DFT results

* GaO (space group Imm2, orthorhombic), (010)-oriented surface, a half-occupied layer of O termination above Ga, from the bulk band edges: HSE EA 4.85 eV
* ordered inverse spinel Mg2TiO4, O vacancy, Wyckoff 8d, x = 0.03, y = 0.26, z = 0.75: r²SCAN with HSE06 band edges (remark: further charges may be stable) no. of unpaired e⁻ (charge +2) 0.00, no. of unpaired e⁻ (charge +1) 1, no. of unpaired e⁻ (charge 0) 0.00
* K2PtCl4 (space group P4/mmm, tetragonal), diffusion of interstitial Cl, ion charge: -1, path: the easiest: r²SCAN+rVV10 on a learned potential's paths Em 0.94 eV
* Li3Ba2NbN4 (space group C2/c, monoclinic), (001)-oriented surface, Li termination above BaN: r²SCAN empty surface state depth below EC 0.82 eV, mean tensile surface stress (τ11 + τ22)/2 0.1 N/m
* InGa7N8 (space group Cm, monoclinic), (001)-oriented surface, Ga2N2 termination above N, from the bulk band edges: r²SCAN ionization potential 5.67 eV
* C-type Sc2O3, Sc vacancy: PBE0 (remark: the host may rearrange around v_Sc(+1)) (+/0) CTL above the VBM 1.27 eV
* HgCd3Se4 (space group Pmn21, orthorhombic), H interstitial: DD-RSH-CAM (+/0) CTL above the VBM 1.56 eV, (+/0) CTL below the CBM 0.00 eV
* V2O3(SeO4)2 (space group C2/c, monoclinic), Co atom occupying a vanadium lattice site, in equilibrium with the host's decomposition products: r²SCAN with HSE06 band edges defect formation energy at the valence band maximum (q = +4) -2.06 eV, defect formation energy at the valence band maximum (q = +3) -1.73 eV, defect formation energy at the valence band maximum (q = +1) -0.49 eV, defect formation energy at the valence band maximum (q = 0) 1.36 eV, defect formation energy at the valence band maximum (q = -1) 3.55 eV, defect formation energy at the valence band maximum (q = -2) 8.05 eV
* Dy2ZnS4 (space group Pnma, orthorhombic), Dy antisite on the Zn site, growth conditions giving the lowest defect formation energy: r²SCAN with HSE06 band edges defect formation energy at the valence band maximum (q = +1) -1.04 eV
* Mn0.062In0.938N (space group P63mc, hexagonal), random solid solution: r²SCAN mean nearest-neighbour In–N distance 2.16 Å, mean nearest-neighbour Mn–N distance 1.99 Å
* Cd4ZnO5 (space group R3m, rhombohedral), (11-20)-oriented surface, Cd4ZnO5 termination above Cd4ZnO5: r²SCAN calculated forbidden gap width at the crystal surface 0.13 eV
* zinc-blende CdS (space group F-43m), N on S's site: r²SCAN with HSE06 band edges (3+/2+) CTL above the VBM 0.18 eV, (3+/2+) CTL below the CBM 1.93 eV, (0/−) CTL above the VBM 0.67 eV, (0/−) CTL below the CBM 1.44 eV
* LaIr2SnP (space group P4/nmm, tetragonal), (100)-oriented surface, LaIr2SnP termination above LaIr2SnP: r²SCAN mean tensile surface stress (τ11 + τ22)/2 1.3 N/m
* Zn0.75Fe0.25V2O4 (space group I41/a), random alloy: r²SCAN+U enthalpy of formation -2.32 eV atom⁻¹
* NbTe2 (space group R3m, rhombohedral): r²SCAN+rVV10 electron affinity of the monolayer 5.10 eV, net magnetic moment of the monolayer 1 μB per formula unit, layer thickness z_max − z_min from atomic coordinates 3.66 Å, monolayer strain on release from the crystal 0.0 %, interlayer spacing in the crystal 6.95 Å, closest atomic contact between neighboring layers 3.95 Å
* BiMg2O2(PO4) (space group Cmcm, orthorhombic), (221)-oriented surface, O termination above O, from the bulk band edges: HSE EA 2.75 eV